First-principles data

| Crystal | Case | Functional | Remark | Bader atomic charge of the H atom taking part in the reaction, at the transition state [e] | Bader atomic charge of the Hf atom taking part in the reaction, at the transition state [e] |
|---|---|---|---|---|---|
| amorphous Si3N4 surface with 4.3 NH2 nm⁻² and 4.3 NH nm⁻² | reaction N-H* + Hf(NMe2)4 → N-Hf(NMe2)3* + HNMe2 (Hf(NMe2)4 = tetrakis(dimethylamido)hafnium) at a full inhibitor layer of HCOOH (bound by HCOOH + NH2* → CHO2* + NH3; 4.3 per nm²), 1.16 nm² cell | r2SCAN+rVV10 | an unconfirmed saddle; one patch of a glass that a learned potential made; the slab has a lower form | 0.49 | 2.41 |